Computed values

| Crystal | Symmetry | Case | Method | Peak p-type ZT at 600 K with the lattice thermal conductivity scaled from 300 K |
|---|---|---|---|---|
| Sr6GeN2Se | Pmn21 | temperature: 300 | derived from AMSET without the carriers' screening of phonons (r2SCAN's bands fitted to HSE06's, with spin-orbit coupling), and from the phonons' Boltzmann equation (r2SCAN) | 0.26 |
| BaSn7S8 | Cm | temperature: 300 | derived from AMSET without the carriers' screening of phonons (r2SCAN's bands fitted to HSE06's, with spin-orbit coupling), and from the phonons' Boltzmann equation (r2SCAN+rVV10) | 0.4 |
| In4S3 | Pnnm | temperature: 300 | derived from AMSET without the carriers' screening of phonons (r2SCAN's bands fitted to HSE06's, with spin-orbit coupling), and from the phonons' Boltzmann equation (r2SCAN+rVV10) | 0.49 |
| Cd2SbAs | Pca21 | temperature: 300 | derived from AMSET without the carriers' screening of phonons (r2SCAN's bands fitted to HSE06's, with spin-orbit coupling), and from the phonons' Boltzmann equation (r2SCAN+rVV10) | 1.19 |
| LuWB4 | Pbam | temperature: 300 | derived from AMSET without the carriers' screening of phonons (r2SCAN's bands fitted to HSE06's, with spin-orbit coupling), and from the phonons' Boltzmann equation (r2SCAN) | 0.26 |
| Ag2GeTe3 | Cmc21 | temperature: 300 | derived from AMSET without the carriers' screening of phonons (r2SCAN's bands fitted to HSE06's, with spin-orbit coupling), and from the phonons' Boltzmann equation (r2SCAN+rVV10) | 1.79 |
| Cu2AuVSe4 | P-42m | temperature: 600, bands: hse06, carriers: holes, doping: 19 | derived from AMSET without the carriers' screening of phonons (r2SCAN's bands fitted to HSE06's, with spin-orbit coupling), and from the phonons' Boltzmann equation (r2SCAN) | 1.10 |
| Cu2MgO4 | I41/amd | - | derived from AMSET without the carriers' screening of phonons (r2SCAN's bands fitted to HSE06's, with spin-orbit coupling), and from the phonons' Boltzmann equation (r2SCAN+U) | 0.030 |
| AgCu2PSe4 | Pmn21 | temperature: 300 | derived from AMSET without the carriers' screening of phonons (r2SCAN's bands fitted to HSE06's, with spin-orbit coupling), and from the phonons' Boltzmann equation (r2SCAN) | 1.40 |
| YBiTe3 | Fddd | temperature: 600, bands: hse06, carriers: holes, doping: 19 | derived from AMSET without the carriers' screening of phonons (r2SCAN's bands fitted to HSE06's, with spin-orbit coupling), and from the phonons' Boltzmann equation (r2SCAN) | 0.33 |
| RbIn5Te8 | I-4m2 | temperature: 600, bands: hse06, carriers: holes, doping: 19 | derived from AMSET without the carriers' screening of phonons (r2SCAN's bands fitted to HSE06's, with spin-orbit coupling), and from the phonons' Boltzmann equation (r2SCAN+rVV10) | 0.56 |
| CuHgZnGaTe4 | I-4 | temperature: 600, bands: hse06, carriers: holes, doping: 19 | derived from AMSET without the carriers' screening of phonons (r2SCAN's bands fitted to HSE06's, with spin-orbit coupling), and from the phonons' Boltzmann equation (r2SCAN) | 0.57 |
| AuAlSiTe4 | I-4 | temperature: 300 | derived from AMSET without the carriers' screening of phonons (r2SCAN's bands fitted to HSE06's, with spin-orbit coupling), and from the phonons' Boltzmann equation (r2SCAN+rVV10) | 0.7 |
| LiCuAsP3 | P-1 | temperature: 300 | derived from AMSET without the carriers' screening of phonons (r2SCAN's bands fitted to HSE06's, with spin-orbit coupling), and from the phonons' Boltzmann equation (r2SCAN+rVV10) | 0.38 |
| CaPbSnTe3 | Imm2 | temperature: 600, bands: hse06, carriers: holes, doping: 19 | derived from AMSET without the carriers' screening of phonons (r2SCAN's bands fitted to HSE06's, with spin-orbit coupling), and from the phonons' Boltzmann equation (r2SCAN+rVV10) | 0.82 |
| Cs2LiBi | P63/mmc | temperature: 300 | derived from AMSET without the carriers' screening of phonons (r2SCAN's bands fitted to HSE06's, with spin-orbit coupling), and from the phonons' Boltzmann equation (r2SCAN+rVV10) | 0.49 |
| Bi2Nb3Te5 | I-43m | temperature: 300 | derived from AMSET without the carriers' screening of phonons (r2SCAN's bands fitted to HSE06's, with spin-orbit coupling), and from the phonons' Boltzmann equation (r2SCAN+rVV10) | 0.95 |
| BaCuScS3 | Cmcm | - | derived from AMSET without the carriers' screening of phonons (r2SCAN's bands fitted to HSE06's, with spin-orbit coupling), and from the phonons' Boltzmann equation (r2SCAN) | 0.17 |
| copper tantalum telluride (Cu3TaTe4) | P-43m | temperature: 300 | derived from AMSET without the carriers' screening of phonons (r2SCAN's bands fitted to HSE06's, with spin-orbit coupling), and from the phonons' Boltzmann equation (r2SCAN) | 0.75 |
| InGeTe3 | P-31m | - | derived from AMSET without the carriers' screening of phonons (r2SCAN's bands fitted to HSE06's, with spin-orbit coupling), and from the phonons' Boltzmann equation (r2SCAN+rVV10) | 0.52 |
| RaBaCe2As4 | Imma | temperature: 600, bands: hse06, carriers: holes, doping: 19 | derived from AMSET without the carriers' screening of phonons (r2SCAN's bands fitted to HSE06's, with spin-orbit coupling), and from the phonons' Boltzmann equation (r2SCAN+rVV10) | 0.43 |
| Ag3Cu3P2S8 | P1 | - | derived from AMSET without the carriers' screening of phonons (r2SCAN's bands fitted to HSE06's, with spin-orbit coupling), and from the phonons' Boltzmann equation (r2SCAN) | 0.68 |
| CdZn2O3 | Cc | - | derived from AMSET without the carriers' screening of phonons (r2SCAN's bands fitted to HSE06's, with spin-orbit coupling), and from the phonons' Boltzmann equation (r2SCAN) | 0.14 |
| Sr2PtAs2 | Cmc21 | temperature: 300 | derived from AMSET without the carriers' screening of phonons (r2SCAN's bands fitted to HSE06's, with spin-orbit coupling), and from the phonons' Boltzmann equation (r2SCAN+rVV10) | 0.23 |